{"compound": "Al5GaP2As4", "space_group": "Cm", "method": "GGA-PBEsol", "volume [Å³ per atom]": 22.0}